Calculated properties

monoclinic Pb2Si3CGe4 (space group Cm) / optB88-vdW / average DOS within approximately ±0.4 eV of the Fermi level 0.310 states/eV per atom
bcc elemental bismuth / r2SCAN+SOC (remark: doubtful) / average DOS within approximately ±0.4 eV of the Fermi level 0.614 states/eV per atom